{"compound": "tetragonal Nb5In", "space_group": "No. 123", "method": "r2SCAN", "C11 [GPa]": 241, "C12 [GPa]": 126, "C13 [GPa]": 118, "C33 [GPa]": 229, "C44 [GPa]": 33.8, "C66 [GPa]": 60.1}
{"compound": "triclinic Cs3Pb2P7O21", "space_group": "No. 2", "method": "r2SCAN", "formation energy relative to the convex hull [meV per atom]": 0.0, "cohesion energy [eV per atom]": 5.07, "D_calc [g/cm3]": 4.18, "energy of formation including the spin-orbit interaction [eV per atom]": -2.288}
{"compound": "trigonal Ca3Au4Zn2Sn2", "space_group": "No. 164", "method": "r2SCAN", "absorption cross section per particle volume (C_abs/V) for a small sphere immersed in water, 400 to 700 nm [μm²/μm³]": 22, "absorption cross section per particle volume (C_abs/V) for a small sphere immersed in water, 700 to 1350 nm [μm²/μm³]": 5.1}
{"compound": "C16H17ClO2Sn", "space_group": "Cc", "method": "r2SCAN+rVV10", "mean atomic volume [A^3/atom]": 10.5}
{"compound": "hexagonal Mg14MnBi", "space_group": "No. 187", "method": "r2SCAN", "modulus of rigidity [GPa]": 20.0, "modulus of elasticity in tension [GPa]": 51.8, "Poisson's ratio": 0.29, "D_calc [g/cm3]": 2.80, "inverse volume compressibility [GPa]": 41.4, "universal anisotropy": 0.20}
{"compound": "orthorhombic La2Ni5Ga3", "space_group": "No. 72", "method": "r2SCAN", "electric field gradient (EFG) Vzz at lanthanum nuclei [×10²¹ V/m²]": 1.08, "η of the EFG at La": 0.78, "La NQCC (absolute value) [MHz]": 5.39, "position of the highest-frequency peak in the lanthanum NQR spectrum [MHz]": 1.08}
{"compound": "hexagonal CaAu2Sn", "space_group": "No. 194", "method": "r2SCAN", "calculated band gap Eg [eV]": 0.00}
{"compound": "orthorhombic Hf2Zn3Al", "space_group": "No. 25", "method": "r2SCAN", "C44 [GPa]": 89.0, "C55 [GPa]": 102, "C66 [GPa]": 102}
{"compound": "monoclinic Sr3Ir2Sb4", "space_group": "No. 12", "method": "r2SCAN+rVV10", "calculated band gap Eg [eV]": 0.00}
{"compound": "1T-Nb2CS2", "space_group": "No. 164", "method": "r2SCAN+rVV10", "free-carrier plasma energy without interband screening [eV]": 3.88, "minimum principal-axis bare plasma energy ħω_p,min [eV]": 1.13, "lowest plasmon energy [eV]": 22.11, "solar-weighted absorptance of an optically thick sample [%]": 53, "visible transmittance T_vis at a film thickness of 10 nm [%]": 42, "spectral extent of optical hyperbolicity [eV]": 0.83}
{"compound": "orthorhombic ordered Cs1.5Na0.5Re3C3N3S4", "space_group": "No. 53", "method": "r2SCAN", "formation energy relative to the convex hull [meV per atom]": 22, "cohesion energy [eV per atom]": 5.43, "D_calc [g/cm3]": 4.78, "energy of formation including the spin-orbit interaction [eV per atom]": -0.528}
{"compound": "tetragonal Ba3Ce2O5F2", "space_group": "No. 139", "method": "HSE06", "maximum absolute site-projected moment within Ce spheres [μ_B]": 0.91}
{"compound": "CaMg8Pd4", "space_group": "I4/mmm", "method": "r2SCAN", "Pd NQCC (absolute value) [MHz]": 161, "position of the highest-frequency peak in the palladium NQR spectrum [MHz]": 48.3}
{"compound": "Hf3RhCu2Al3", "space_group": "P-62m", "method": "r2SCAN", "Fermi-level DOS including spin-orbit effects [per eV per atom]": 0.58, "E_coh with spin-orbit coupling [eV per atom]": 5.27}
{"compound": "LaY2Mg", "space_group": "P4/mmm", "method": "r2SCAN", "mean atoms-in-molecules (AIM) basin volume for La [Å³]": 37.0, "mean atoms-in-molecules (AIM) basin volume for Y [Å³]": 28.8, "mean atoms-in-molecules (AIM) basin volume for Mg [Å³]": 32.4}
{"compound": "orthorhombic CaRhSb", "space_group": "No. 62", "method": "r2SCAN", "mean atoms-in-molecules (AIM) basin volume for Ca [Å³]": 13.6, "mean atoms-in-molecules (AIM) basin volume for Rh [Å³]": 24.3, "mean atoms-in-molecules (AIM) basin volume for Sb [Å³]": 27.1}